Task: estimate the r2SCAN result for Si-doped Σ7 (321)[1̄11] symmetric tilt grain boundary in fcc Ir (substitutional at an Ir site 2.5 Å from the GB plane, one solute per 0.83 nm²) (remark: this method missed its lab check).
Answer: energy of the segregated solute minus that of the solute on a substitutional site in bulk Ir -0.18 eV

Task: estimate the RPBE result for Th at the Ir/TiN coincidence phase boundary with (111) planes facing each other and N-terminated TiN (one impurity atom per 1.02 nm², near-coincidence match of 16:13 surface cells, in-plane rotation 13.9°, misfit accommodated by straining TiN 0.8% and 0.8%) (remark: not checked against measurements; an idealized interface, with no sites tried inside the TiN).
Answer: E_seg at the most favorable segregation site, relative to a substitutional site in bulk Ir (negative if bound) -4.78 eV